Calculated properties

[PBEsol on r2SCAN geometries] a-SiO2 with one OH per six Si and one extra Co atom, charge 0, mean over cells' lowest sites (remark: not checked against measurements; the glass is a bond-switching model): solution energy (against bulk Co) = 3.39 eV, solution energy (against a free Co atom) = -2.43 eV
[HSE06 on r2SCAN geometries] interstitial Au in a-SiN:H with 20 at.% H, charge -1, Fermi level at mid-gap, mean over cells' lowest sites (remark: not checked against measurements; the glass is a bond-switching model): solution energy (against a free Au atom) = -1.24 eV
[DD-PBE0 on r2SCAN geometries] interstitial La in amorphous La2Si2O7, charge +3, Fermi level at mid-gap, mean over cells' lowest sites (remark: not checked against measurements; a learned potential made the glass): solution energy (against a free La atom) = -9.14 eV
[rev-vdW-DF2 on r2SCAN+rVV10 geometries] vitreous Sc2O3, one Ne atom, at one cell's lowest site, centred 2.47 Å from the nearest atom of the undisturbed glass, closest contact Ne to O 2.54 Å (remark: not checked against measurements; a learned potential made the glass): solution energy (from the free gas, negative if bound) = 0.53 eV
[PBEsol on r2SCAN geometries] interstitial Hf in amorphous MoN, relaxed from the largest voids, mean over sites (remark: not checked against measurements; a learned potential made the glass): solution energy (against bulk Hf) = -2.32 eV
[PBE0-D3(BJ) on r2SCAN+rVV10 geometries] vitreous La2Si2O7, one He atom, at one cell's lowest site, centred 2.43 Å from the nearest atom of the undisturbed glass, closest contact He to O 2.54 Å (remark: not checked against measurements; a learned potential made the glass): solution energy (from the free gas, negative if bound) = 0.10 eV
[r2SCAN] molybdenum hemicarbide (space group Pbcn), Be substituting for C, rich limits set by the pure elements or spontaneous vacancies, ignoring other compounds (remark: not checked against measurements): solution energy (Mo-rich, Be from bulk Be) = 1.45 eV, solution energy (C-rich, Be from bulk Be) = 1.95 eV
[RPBE on rescaled r2SCAN geometries] TiTaN2 (space group I41/amd), V_Ta–O complex, O next to 1 Ti and 2 Ta and 3 N, one Ti atom moved from its own site to a site of Ta, including the vacancy's formation, O taken from O2 gas, removed Ta referred to the pure element (remark: not checked against measurements; the real crystal is probably full of vacancies, unlike this ideal one): solution energy (without zero-point energy) = 0.04 eV, solution energy (with zero-point energy from r2SCAN) = 0.11 eV
[r2SCAN] tungsten silicide (space group I4/mmm), vanadium substituting for W (remark: not checked against measurements; may not be converged with the cell's size): solution energy (against bulk V and bulk W) = -0.50 eV
[RPBE on r2SCAN geometries] columbium (space group Im-3m), Zn on a lattice site (remark: not checked against measurements): solution energy (against bulk Zn) = 0.05 eV
[HSE06 on r2SCAN geometries] interstitial Rh in a-Si:H with 10 at.% H, charge -1, Fermi level at mid-gap, mean over cells' lowest sites (remark: not checked against measurements; a learned potential made the glass; the glass settled further in some cells): solution energy (against a free Rh atom) = -6.17 eV
[r2SCAN+rVV10 on r2SCAN geometries] interstitial Pt in amorphous Si2N2O, charge +3, Fermi level at mid-gap, mean over cells' lowest sites (remark: not checked against measurements; a learned potential made the glass; charge or spin leaves the guest in some cells; the guest binds to a flaw of the glass in some cells): solution energy (against bulk Pt) = 8.25 eV, solution energy (against a free Pt atom) = 2.14 eV
[PBEsol on rescaled r2SCAN geometries] iridium monosilicide (space group Pnma), V_Si–Br complex, Br next to 6 Ir and 4 Si, including the vacancy's formation, Br taken from Br2 gas, removed Si referred to the pure element (remark: not checked against measurements): solution energy (without zero-point energy) = 3.89 eV, solution energy (with zero-point energy from r2SCAN) = 3.92 eV
[r2SCAN+rVV10] amorphous TiSi2O6, one triplet O2 molecule, at one cell's lowest site, centred 2.97 Å from the nearest atom of the undisturbed glass, closest contact O to O 2.94 Å (remark: not checked against measurements; a learned potential made the glass; the search can miss sites where the gas takes an electron or reacts): solution energy (from the free gas, negative if bound) = -0.32 eV, zero-point correction to the solution energy = 0.02 eV
[DD-PBE0 on r2SCAN geometries] interstitial Sc in a-SiN:H with 20 at.% H, charge 0, mean over cells' lowest sites (remark: not checked against measurements; the glass is a bond-switching model; the guest binds to a flaw of the glass in some cells): solution energy (against a free Sc atom) = -4.35 eV
[RPBE on r2SCAN geometries] titanium(IV) carbide (space group Fm-3m), Ir substituting for C, rich limits set by the pure elements or spontaneous vacancies, ignoring other compounds (remark: not checked against measurements): solution energy (Ti-rich, Ir from bulk Ir) = 4.95 eV, solution energy (C-rich, Ir from bulk Ir) = 5.45 eV
[optB86b-vdW on r2SCAN geometries] ScAl (space group Pm-3m), Ir substituting for Al (remark: not checked against measurements): solution energy (against bulk Ir and bulk Al) = -1.16 eV
[PBEsol on r2SCAN geometries] Ta4N5 (space group I4/m), interstitial Zr (remark: not checked against measurements; it pushes an atom of Ta off its site): solution energy (against bulk Zr) = -1.00 eV
[RPBE on r2SCAN geometries] Nb4N3 (space group I4/mmm), Mn substituting for Nb, the lowest of the inequivalent sites (remark: not checked against measurements): solution energy (against bulk Mn and bulk Nb) = 1.51 eV
[optB86b-vdW on r2SCAN geometries] tungsten hemicarbide (space group P-31m), Ga interstitial (remark: not checked against measurements): solution energy (against bulk Ga) = 4.48 eV
[RPBE on rescaled r2SCAN geometries] Ti2AlN (space group P63/mmc), V_Ti–Cl complex, Cl next to 3 Ti, one Al atom moved from its own site to a site of Ti, including the vacancy's formation, Cl taken from HCl with release of H2, removed Ti referred to the pure element (remark: not checked against measurements): solution energy (without zero-point energy) = 4.10 eV, solution energy (with zero-point energy from r2SCAN) = 4.10 eV
[r2SCAN on r2SCAN+rVV10 geometries] vitreous GeS2, one N2 molecule, at one cell's lowest site, centred 3.03 Å from the nearest atom of the undisturbed glass, closest contact N to S 3.17 Å (remark: not checked against measurements; a learned potential made the glass): solution energy (from the free gas, negative if bound) = 0.13 eV
[PBEsol on r2SCAN geometries] TiB2 (space group P6/mmm), interstitial Cr (remark: not checked against measurements; may not be converged with the cell's size): solution energy (against bulk Cr) = 9.26 eV
[PBEsol on r2SCAN geometries] an extra Sr atom in hydrogenated amorphous silicon carbide (SiC:H) with 42% H, charge +2, Fermi level at mid-gap, mean over cells' lowest sites (remark: not checked against measurements; the glass is a bond-switching model): solution energy (against bulk Sr) = 0.63 eV, solution energy (against a free Sr atom) = -1.18 eV
[rev-vdW-DF2 on r2SCAN+rVV10 geometries] vitreous HfO2, one triplet O2 molecule, at one cell's lowest site, centred 1.62 Å from the nearest atom of the undisturbed glass, closest contact O to Hf 2.27 Å (remark: not checked against measurements; a learned potential made the glass; bonds of the glass change; the search can miss sites where the gas takes an electron or reacts): solution energy (from the free gas, negative if bound) = 2.03 eV
[optB86b-vdW on r2SCAN geometries] elemental tantalum (space group Im-3m), Ga on a lattice site (remark: not checked against measurements): solution energy (against bulk Ga) = -0.13 eV
[PBEsol on rescaled r2SCAN geometries] Ta2N (space group P-31m), Br trapped at a vacancy of Ta, Br next to 7 Ta and 4 N, including the vacancy's formation, Br taken from HBr with release of H2, removed Ta referred to the pure element (remark: not checked against measurements): solution energy (without zero-point energy) = 4.64 eV, solution energy (with zero-point energy from r2SCAN) = 4.65 eV
[optB86b-vdW on r2SCAN geometries] TaN (space group P-62m), Rh on N's site (remark: not checked against measurements; may not be converged with the cell's size): solution energy (against bulk Rh and N2) = 7.47 eV
[HSE06 on r2SCAN geometries] interstitial Cr impurity in hydrogenated silicon carbonitride dielectric (amorphous SiCN:H, [H] = 39 at.%), charge +2, Fermi level at mid-gap, mean over cells' lowest sites (remark: not checked against measurements; the glass is a bond-switching model; the glass settled further in some cells): solution energy (against a free Cr atom) = -0.28 eV
[optB86b-vdW on r2SCAN geometries] vanadium aluminium carbide (space group P63/mmc), Na substituting for Al (remark: not checked against measurements): solution energy (against bulk Na and bulk Al) = 3.00 eV
[PBEsol on r2SCAN geometries] WC (space group P-6m2), Cd on W's site (remark: not checked against measurements): solution energy (against bulk Cd and bulk W) = 6.11 eV
[PBEsol on r2SCAN geometries] Y interstitial in a-SiBCN with 8% H, charge +1, Fermi level at mid-gap, mean over cells' lowest sites (remark: not checked against measurements; the glass is a bond-switching model; the guest binds to a flaw of the glass in some cells; the glass settled further in some cells): solution energy (against bulk Y) = -3.53 eV, solution energy (against a free Y atom) = -8.14 eV